DFT results

Calculations on Be4NaP3 (R-3m) with r2SCAN meta-GGA yield an electron effective mass of 0.35 m_e.
Calculations on MnCuNaSe2 (Cm) with DFT (PBEsol) (remark: doubtful) yield an electron effective mass of 0.19 m_e.
With r2SCAN meta-GGA, we obtain for LiK5SbAs (R3m) an electron effective mass of 0.18 m_e.
With r2SCAN+D3(BJ), we obtain for 1T-Sc2CCl2 an electron effective mass of 0.57 m_e.
Calculations on GaAuNa2F6 (C2/m) with GLLB-SC yield an electron effective mass of 1.26 m_e.
Calculations on NiPt2Ti3Ge3 (P3m1) with HSE06 hybrid DFT yield an electron effective mass of 1.44 m_e.
Calculations on PbZrHf2O8 (P-42m) with mBEEF yield an electron effective mass of 0.98 m_e.
Calculations on Ba3ZrTi2O9 (P-3m1) with HSE06 hybrid DFT yield an electron effective mass of 0.61 m_e.
With HSE06+D3, we obtain for AsOF (Cc) (at 2 gigapascals) an electron effective mass of 0.76 m_e.
With r2SCAN meta-GGA, we obtain for GaInBa2O5 (Cm) (biaxial ε_∥ = -0.5%, (001) plane) an electron effective mass of 0.35 m_e.
With rVV10, we obtain for InB2N3 (P6_3/m) (at 2 gigapascals) an electron effective mass of 0.29 m_e.
Calculations on Al2YLaO6 (Imm2) with r2SCAN meta-GGA yield an electron effective mass of 0.77 m_e.